clean molybdenum (110) surface, reaction Mo(CO)6 → Mo(CO)5* + CO* at a full inhibitor layer of HCOOH (bound by HCOOH → CHO2* + ½ H2; 7.2 per nm²), supercell area of 1.54 nm² / r²SCAN+rVV10 (remark: the inhibitors move aside, over an unknown barrier) / reacting Mo-C distance at the transition state (shorter of two): 2.34 Å / reacting Mo-C distance at the transition state (longer of two): 2.94 Å